Calculated properties

Formula, Case, Functional, Remark, C_Q(⁷¹Ga) [MHz]
a-InGaZnO4 obtained at a quenching rate of 270 K ps⁻¹, "Ga atom (bonded to 4 O at 1.83 to 1.96 Å), defect-free, quenched sample 3", r2SCAN with semicore states, such values missed their lab check; a learned potential made the glass, 22.0